{"formula": "ZnTeO4", "sg": "F-43m", "xc": "the RPA on the bulk modulus (on r²SCAN's orbitals)", "B_RPA [GPa]": 62.8}